crystal & case & functional & remark & gain in potential energy (at 401.1 fs) [eV] & gain in potential energy (at 443.1 fs) [eV] \\
\hline
bare Pt(111) surface & one impact of a neutral 4 eV Xe atom, target at 0 K, bombarded at 45° to the normal, line of incidence 0.70 and 1.57 Å from two Pt atoms in the top surface plane, depth zero at the highest host atom, negative on the vacuum side & r²SCAN molecular dynamics & one trajectory, not a mean & 0.56 & 0.74 \\